DFT results

Compound; Symmetry; Case; Method; Result
ZnCo2Ga; Fm-3m, No. 225; -; SOGGA; volume 11.2 Å^3/atom
YBS3; C2/m, No. 12; +0.75% biaxial strain parallel to (001); HSE06; lowest optical phonon frequency at Γ (imaginary shown as negative) 103.8 cm-1